Simulation summary

At the r²SCAN level, the 193Ir Mössbauer resonance in Ir3 Ti2 Zn1 [P4/mmm] shows a mean IS (vs. metallic Ir) of 0.69 mm/s.
According to r²SCAN, the 193Ir Mössbauer resonance in Ir3 La2 Sn5 [Cmc2₁] has a mean IS (vs. metallic Ir) of -0.18 mm/s.
According to r²SCAN, the 193Ir Mössbauer resonance in Fe1 Ir2 Mn1 Ta2 Zn2 [P-4m2] has a mean IS (vs. metallic Ir) of 1.04 mm/s.
At the r²SCAN level, the 193Ir Mössbauer resonance in Fe1 Ir6 Ru2 [C2/m] shows a mean IS (vs. metallic Ir) of 0.45 mm/s.
According to r²SCAN, the 193Ir Mössbauer resonance in Ir2 Sn2 Y1 [P4/nmm] has a mean IS (vs. metallic Ir) of -0.28 mm/s.
According to r²SCAN, the 193Ir Mössbauer resonance in Cr3 Ir2 Rh1 [Imma] has a mean IS (vs. metallic Ir) of 1.17 mm/s.
According to r²SCAN, the 193Ir Mössbauer spectrum of MnIr6Ga5 [Immm] has a mean IS (vs. metallic Ir) of -1.13 mm/s.
According to r2SCAN+rVV10, the 193Ir Mössbauer resonance in Ir2 S5 Sn1 [P2/m] has a mean IS (vs. metallic Ir) of -0.43 mm/s.